| Crystal | Symmetry | Case | Method | Remark | E_form [eV] |
|---|---|---|---|---|---|
| Mn-Fe-Co compound Mn2Fe2Co | I4/mmm, No. 139 | neutral Co-on-Fe antisite (Co(Fe)), supercell size: 25 atoms, reference: pure elements | DFT (r2SCAN) | doubtful: the cells may be in different spin or electronic states, so their differences needn't come from the stated change | -1.4 |
| LaRuIn5 | P4/mmm | neutral La vacancy, 28-atom cell, from the pure elements | PET-OMat-S (machine-learned potential) | - | 2.9 |
| In4Ga4As7Sb | Pm, No. 6 | neutral Ga vacancy (V(Ga)) (site 1 of 4), supercell size: 32 atoms, reference: pure elements | hybrid DFT (HSE06) | doubtful: it includes the strain energy of another functional's geometry | 3.2 |
| InGa7Sb8 (indium gallium antimonide) | Pmm2, No. 25 | neutral Li interstitial defect (Li(i)), supercell size: 32 atoms, reference: pure elements | PET-OMat-S (machine-learned potential) | - | -0.5 |
| La-Pt-Ni compound LaPtNi2 | C2/m, No. 12 | neutral Ni vacancy (V(Ni)), supercell size: 36 atoms, reference: pure elements | DFT-PBEsol | doubtful: it relaxed to a cell whose proportions differ from the given one's by over 8% | 1.3 |
| Nb3Ru | Pm-3n | neutral C interstitial, 32-atom cell, Ru-rich | DFT (r2SCAN) | - | 1.0 |
| MnRuCoSn | F-43m | neutral Ru-on-Co antisite, 32-atom cell, from the pure elements | PET-OMat-S (machine-learned potential) | - | -0.1 |
| SnGe7Se7Te | Pm | neutral Ge vacancy (site 3 of 7), 32-atom cell, from the pure elements | OFR2 | doubtful: it includes the strain energy of another functional's geometry | 1.3 |